Computed values

When Y2Si in P-62m is calculated with r²SCAN, the free-carrier plasma frequency is 2.01 eV, the Fermi velocity vF (rms) is 3.41 ×10⁵ m/s, the interconnect figure of merit ρλ is 44.3 ×10⁻¹⁶ Ω m², the min. plasma freq. is 1.38 eV, the ħω_p (max) is 2.88 eV and the resistivity–mean free path product along the best axis is 21.8 ×10⁻¹⁶ Ω m².